| formula | symmetry | method | elastic Debye temperature θ_D [K] |
|---|---|---|---|
| ZnY₂Mg | #225 | PBEsol | 273.2 |
| MoNiCu2 | P4mm | PBEsol | 434.9 |
| Al₃Cu₂ZnZr₂Sc | #38 | PBEsol | 449.6 |
| NiIrSi₂ | #26 | HSE06 | 453.4 |
| Zn₄SeTe₃ | #25 | N12 | 236.0 |
| AlZr₂Hf | #139 | PBEsol | 319.8 |
| Pb₂MnSc₃ | #164 | MACE-MPA-0 (machine-learned potential) | 178.9 |
| Y2OH4 | R-3m | PBEsol | 575.5 |
| IrLiK₂Cl₆ | #87 | r2SCAN | 203.4 |
| SnCaBa₂Se₂S₂ | #10 | PET-MAD-S 1.6 (machine-learned potential) | 266.5 |
| Ir2GaAl | P4/mmm | LDA | 302.8 |
| Al₂B₃N₄As | #44 | PET-OMAD-S (machine-learned potential) | 957.7 |